Simulation summary

AMSET (r²SCAN's bands fitted to HSE06's, with spin-orbit coupling) run on orthorhombic PbGa₄Ge₃Sb₄O₂₄ in Pmm2, #25, temperature: 300, bands: hse06, carriers: electrons, doping: 19 finished: μe (AMSET, 300 K) = 262 cm²/(V s), second-best-axis μn at 300 K computed with AMSET = 245 cm²/(V s), polar optical phonon (POP) fraction of intrinsic electron scattering at 300 K = 95 %, intrinsic electron–polar-phonon scattering rate at 300 K = 25.3 per ps, electron mobility at n = 10¹⁹ cm⁻³ and 300 K (AMSET) = 180 cm²/(V s), n-type electrical conductivity from AMSET at a carrier density of 10¹⁹ cm⁻³ and T = 300 K = 289 S/cm
HSE run on Al2Ge3As4 in P-3m1 finished: E_f = -0.1 eV atom⁻¹
HSE run on triclinic RbGaSi₇Te₁₂ in P1, #1 finished: mean atomic volume = 46 A^3/atom
r²SCAN+rVV10 run on monoclinic ScAsTe₃ in C2/m, #12, (100) facet finished: surface energy σ = 0.2 J m-2
HSE run on CaLaH3F2 in P-4m2 finished: absolute Raman efficiency of the dominant line above 50 cm⁻¹ at the HSE06 level = 147.0 10⁻⁹ per cm and steradian, HSE06-calculated total Raman efficiency S_tot for shifts above 50 cm⁻¹ without LO lines = 615.3 10⁻⁹ per cm and steradian, fraction of the total integrated Raman intensity in the strongest peak (HSE06) = 24 %, HSE06 maximum zone-center phonon frequency without the non-analytical term correction = 1047 1/cm
a thermal average over PBEsol's bands (fitted to HSE06's, with spin-orbit coupling) run on tetragonal AgAl₂AsTe₂ in I4̄m2, #119, carriers: holes finished: hole conductivity effective mass (HSE06 bands) = 0.514 m0
DD-RSH-CAM with spin-orbit coupling run on cubic Cs₂BeTiO₄ in F4̄3m, #216 finished: theoretical DD-RSH-CAM Eg(min. direct) − Eg(fundamental) = 0.20 eV
r²SCAN+rVV10 run on triclinic Ca₄Al₂Ge₂O₁₀(O₂) in P1, #1 finished: incompressibility = 141 GPa
r²SCAN+U, Reuss's bound at 300 K run on Pt2TiO6 in P42/mnm finished: Reuss bound on the bulk modulus at T = 300 K calculated with r²SCAN+U = 245.7 GPa
r²SCANh run on monoclinic MgZnIn₄Ge₂N₈ in Pc, #7 finished: total (electronic + ionic) dielectric constant = 11
strained cells' stresses (r²SCAN) run on cubic barium stannate finished: longitudinal modulus M passed to AMSET = 296 GPa
r²SCAN run on Be2Ga2O5 in Ima2 finished: mean atomic volume = 9 A^3/atom
a fit to the RPA's screening (on r²SCAN's bands) run on GeSiO4 in Cmmm finished: screening parameter μ = 1.56 Å⁻¹
r²SCAN+rVV10 run on NaCaSnCl5 in Cm finished: density = 2.63 g/cc, decomposition energy ΔEd (compound minus competing phases) = 79 meV/atom, cohesive energy Ec = 3.64 eV atom⁻¹
Meep, on r²SCAN run on tetragonal lanthanum dibromide (LaBr₂) in I4/mmm, #139 finished: wire-grid polarisation extinction ratio for 193 nm light = 50.4 dB, wire grid polarizer transmission (193 nm) = 17 %
r²SCAN run on monoclinic HfZr₂TiPt₄ in Pm, #6 finished: elastic shear modulus = 53 GPa, elastic modulus = 146 GPa